DFT results

The reaction Hf(MeCp)2Me(OMe) → C14H19HfO* + H* (by C-H scission; Hf(MeCp)2Me(OMe) = methoxo(methyl)bis(methylcyclopentadienyl)hafnium) at a full inhibitor layer of trimethoxy(propyl)silane (bound by Si(nPr)(OMe)3 → SiC6H15O3* + ½ H2; 1.9 per nm²) on bare Ru(0001) (1.57 nm² cell) was studied in r²SCAN+rVV10 (remark: not checked against measurements), where its transition-state energy (relative to the separated reactants) equals 1.36 eV, its activation barrier (from the adsorbed state) equals 2.17 eV and its shift of the transition-state energy by the inhibitor (inhibited less uninhibited surface, each at its best site) equals 3.69 eV.
the silylation channel of the gas-phase MoOCl4 + SiHCl3 reaction leading to MoO(SiCl3)Cl3 + HCl was studied in PBE0-D3(BJ)//ωB97X-D3(BJ) (ωB97X-V for some structures) (remark: not checked against measurements), where its activation enthalpy at 298 K (from separated reactants, singlet path) equals 121.0 kJ/mol.
A Fe interstitial defect in low quartz (SiO2) (μ_tot(q = +2) = 4 μB, μ_tot(q = +1) = 3 μB) was studied in r2SCAN meta-GGA (remark: one vibration describes it poorly; such values missed their lab check), where its Huang Rhys factor (charge +2, from the geometry of charge +1) equals 47, its effective phonon energy (charge +2, along the +2/+1 configuration coordinate) equals 15 meV, its Huang Rhys factor (charge +1, from the geometry of charge +2) equals 63, its effective phonon energy (charge +1, along the +2/+1 configuration coordinate) equals 15 meV and its emission width at 0 K (electron capture at charge +2) equals 0.52 eV.
Within CCSD(T)//ωB97X-D3(BJ), the gas-phase dissociation RuMe(CO) → RuMe + CO (remark: not checked against measurements; some of this molecule's thresholds have a large triples correction) is found to have a bond dissociation energy at 0 K of 2.07 eV.
the clean Mo(100) surface after uptake of 10.1 Cl atoms/nm² (surface area of 0.79 nm² per cell) was studied in rev-vdW-DF2//r²SCAN+rVV10 (remark: r2SCAN+rVV10 missed its lab check on level shifts; r2SCAN+rVV10's magnetism here may be an artefact), where its work function equals 5.29 eV and its change in work function from the unmodified surface equals 0.93 eV.
A substitutional K impurity at the W site in tungstenite (WS2) in P6_3/mmc, no. 194 (growth conditions chosen to minimise the dopant's formation energy, chemical potentials of -2.6 eV (K) and -2.74 eV (W) referenced to the elements) was studied in r²SCAN+rVV10 with HSE06 band edges (remark: the defect may not keep this charge in a larger cell; an unsure finite-size correction; not checked against measurements), where its formation energy with Fermi level at valence band top (charge -4) equals 11.57 eV.
free-standing TiO2 in the rutile structure (P42/mnm, (101) slab, thickness = 6 cation layers) (clean surface) was studied in HSE06 on r²SCAN+rVV10 geometries (remark: not checked against measurements; the k-mesh can miss a band edge), where its electron affinity (from the bulk band edge, mean of both faces) equals 4.22 eV.
Al substituting for Ni at the coincidence interface of NiAl(110) with Ru(0001) (substituting on the most compressed Ni site, one antisite atom per 0.93 nm², matched at 8:15 surface cells, rotated by 30°, Ru strained by -0.2% and -2.2%) was studied in r2SCAN meta-GGA (remark: not checked against measurements; an idealized interface, with no sites tried inside the Ru), where its segregation energy from a substitutional site in bulk NiAl (negative if bound) equals -0.08 eV.